Computed values

Q: What does PBEsol give for the (10-12) surface of CuIrTe2 (P-3m1)?
A: The γ_surf is 0.59 J m⁻².

Q: What does r²SCAN give for monoclinic Al4MgTe7(101) (P21, No. 4) (remark: perhaps lowered by a distortion)?
A: The γ_surf is 0.26 J m⁻².

Task: estimate the r²SCAN result for the (100) surface of YbW4C4 (I4/m).
Answer: γ_surf 2.33 J m⁻²

Q: What does PBEsol give for tetragonal LiNiPtSb(112) (P4/nmm, No. 129) (no spin)?
A: The γ_surf is 0.85 J m⁻².